1. Lu<sub>2</sub>PdAg intermetallic in P4/mmm, tetragonal, uniaxial [110] strain of +1.5%, laterally clamped: r2SCAN meta-GGA strain-induced change in total energy 2.128 meV per atom, applied uniaxial stress (σ > 0 for tension) 2.132 GPa
2. BeSe in P42/mnm, +2% uniaxial strain along [001], other dimensions held: GFN1-xTB (tight binding) strain-induced change in total energy 4.079 meV per atom, applied uniaxial stress (σ > 0 for tension) 3.570 GPa
3. lead cadmium selenide (PbCd<sub>4</sub>Se<sub>5</sub>) in Imm2, orthorhombic, [100]–[010] shear strain: +1.8%: PET-MAD-S 1.6 (machine-learned potential) strain-induced change in total energy 0.183 meV per atom, shear stress component 0.100 GPa
4. MoSSe in Cm, monoclinic, +0.75% (100) biaxial strain: GFN1-xTB (tight binding) (remark: doubtful: it relaxed to a cell whose proportions differ from the given one's by over 8%) strain-induced change in total energy 1.135 meV per atom, average in-plane stress (σ<sub>xx</sub> + σ<sub>yy</sub>)/2 (tensile > 0) 1.265 GPa
5. lead cadmium sulfide (PbCd<sub>2</sub>S<sub>3</sub>) in Imm2, orthorhombic, uniaxial [001] strain of +4.5%, laterally clamped: MACE-MPA-0 (machine-learned potential) strain-induced change in total energy 8.675 meV per atom, applied uniaxial stress (σ > 0 for tension) 2.114 GPa
6. Al<sub>4</sub>NP<sub>2</sub>As in Pmm2, orthorhombic, uniaxial strain ∥ [001]: -1%: DFT (PBEsol) strain-induced change in total energy 0.390 meV per atom, applied uniaxial stress (σ > 0 for tension) -0.684 GPa
7. gallium aluminum nitride (GaAl<sub>2</sub>N<sub>3</sub>) in I4/mmm, tetragonal, -0.8% (001) biaxial strain: DFT (PBEsol) strain-induced change in total energy 1.676 meV per atom, average in-plane stress (σ<sub>xx</sub> + σ<sub>yy</sub>)/2 (tensile > 0) -3.854 GPa
8. magnesium cadmium zinc telluride (Mg<sub>2</sub>CdZnTe<sub>4</sub>) in Cm, monoclinic, uniaxial strain ∥ [010]: +1.5%: DFT (PBEsol) strain-induced change in total energy 0.872 meV per atom, applied uniaxial stress (σ > 0 for tension) 0.576 GPa
9. Ag<sub>2</sub>Al<sub>2</sub>Se<sub>3</sub>Te in C2, monoclinic, -1% (001) biaxial strain: DFT (PBEsol) strain-induced change in total energy 1.090 meV per atom, average in-plane stress (σ<sub>xx</sub> + σ<sub>yy</sub>)/2 (tensile > 0) -0.688 GPa
10. In<sub>4</sub>AlP<sub>4</sub>As in Imm2, orthorhombic, +1.5% (010) biaxial strain: DFT (PBEsol) strain-induced change in total energy 4.535 meV per atom, average in-plane stress (σ<sub>xx</sub> + σ<sub>yy</sub>)/2 (tensile > 0) 1.931 GPa
11. ferroelectric LiTaO<sub>3</sub>, uniaxial strain ∥ [0001]: +3%: r2SCAN meta-GGA strain-induced change in total energy 6.872 meV per atom, applied uniaxial stress (σ > 0 for tension) 7.040 GPa
12. rhombohedral graphite (C) in R-3m, rhombohedral, uniaxial strain ∥ [11-20]: +2%: DFT-LDA strain-induced change in total energy 10.56 meV per atom, applied uniaxial stress (σ > 0 for tension) 20.25 GPa
13. cesium zinc fluoride (Cs<sub>2</sub>ZnF<sub>5</sub>) in P4/mmm, tetragonal, -2% (001) biaxial strain: MS-PBEl strain-induced change in total energy 2.841 meV per atom, average in-plane stress (σ<sub>xx</sub> + σ<sub>yy</sub>)/2 (tensile > 0) -0.695 GPa
14. calcium magnesium telluride (Ca<sub>4</sub>MgTe<sub>5</sub>) in Immm, orthorhombic, +2% (001) biaxial strain: r2SCAN meta-GGA strain-induced change in total energy 6.363 meV per atom, average in-plane stress (σ<sub>xx</sub> + σ<sub>yy</sub>)/2 (tensile > 0) 1.586 GPa
15. ZrSn<sub>3</sub>S<sub>7</sub>Se in P3m1, trigonal, [11-20]–[1-100] shear strain: +1.12%: rVV10 strain-induced change in total energy 0.399 meV per atom, shear stress component 0.477 GPa
16. SnHfSiGeO<sub>7</sub> in P1, triclinic, uniaxial strain ∥ [001]: -1.2%: r2SCAN meta-GGA strain-induced change in total energy 0.601 meV per atom, applied uniaxial stress (σ > 0 for tension) -1.210 GPa
17. Cs2SrPb2Se4 in C2/m, -1.5% biaxial strain in the (001) plane: DFT (PBEsol) strain-induced change in total energy 2.201 meV per atom, average in-plane stress (σ<sub>xx</sub> + σ<sub>yy</sub>)/2 (tensile > 0) -0.681 GPa
18. RuAl2 in I4/mmm, -1.5% uniaxial strain along [110]: MACE-MPA-0 (machine-learned potential) strain-induced change in total energy 2.836 meV per atom, applied uniaxial stress (σ > 0 for tension) -4.437 GPa
19. ilmenite NiTiO<sub>3</sub> in R-3, rhombohedral, uniaxial strain ∥ [1-100]: +1.5%: rigid-ion Morse (force field) (remark: not the ground state) strain-induced change in total energy 1.865 meV per atom, applied uniaxial stress (σ > 0 for tension) 3.811 GPa
20. layered hexagonal MgMoN<sub>2</sub>, (10-10)-plane biaxial strain: -4.5%, cell clamped out of plane: SevenNet-0 (machine-learned potential) strain-induced change in total energy 109.3 meV per atom, average in-plane stress (σ<sub>xx</sub> + σ<sub>yy</sub>)/2 (tensile > 0) -43.13 GPa
21. CdBe<sub>4</sub>S<sub>2</sub>Se<sub>3</sub> in Imm2, orthorhombic, uniaxial strain ∥ [010]: -1.5%: PET-OMat-S (machine-learned potential) strain-induced change in total energy 1.496 meV per atom, applied uniaxial stress (σ > 0 for tension) -1.779 GPa
22. In<sub>3</sub>GaP<sub>2</sub>As<sub>2</sub> in Amm2, orthorhombic, [100]–[010] shear strain: +3.38%: r2SCAN meta-GGA strain-induced change in total energy 2.127 meV per atom, shear stress component 0.786 GPa
23. CdZn2S3 in I-4m2, +1.5% biaxial strain in the (001) plane: PET-MAD-S 1.6 (machine-learned potential) strain-induced change in total energy 2.081 meV per atom, average in-plane stress (σ<sub>xx</sub> + σ<sub>yy</sub>)/2 (tensile > 0) 1.026 GPa
24. Ba4O3 in P-43m, +1.2% biaxial strain in the (111) plane: r2SCAN meta-GGA strain-induced change in total energy 1.490 meV per atom, average in-plane stress (σ<sub>xx</sub> + σ<sub>yy</sub>)/2 (tensile > 0) 0.611 GPa